formula; symmetry; functional; result
BaSr4Zn5; P4/mmm, no. 123; DFT-r2SCAN; "Ba 5d partial density of states at the Fermi level per eV per Ba atom 0.84; Sr 4d partial density of states at the Fermi level per eV per Sr atom 0.76; Zn 3d partial density of states at the Fermi level per eV per Zn atom 0.005"
CuZnGaSe3; Cm, no. 8; DFT-r2SCAN; CBM effective mass 0.10 m_0
Pd5Al2Si; Pbam, no. 55; DFT-r2SCAN; D(EF) 0.35 per eV per atom
LaZr4N6; Cmcm; DFT-r2SCAN; cell volume per atom 13.3 Å^3/atom
Ca2TiIr4Si3; P-4m2; DFT-r2SCAN; "wavelength at the reflectance minimum 480 nm; dip reflectivity R_dip 42 %"
ScCu6In6; Immm, no. 71; DFT-r2SCAN; ⟨ε2^inter⟩ (800–2500 nm) 42
ZrNi5P2; Immm; DFT-r2SCAN; "optical reflectivity R at 450 nm 41 %; optical reflectivity R at 550 nm 50 %; optical reflectivity R at 633 nm 55 %; optical reflectivity R at 650 nm 55 %"
PdV2S6; C2/m, no. 12; r2SCAN+rVV10; "minimum palladium–sulfur bond distance d_min 2.33 Å; minimum vanadium–sulfur bond distance d_min 2.35 Å"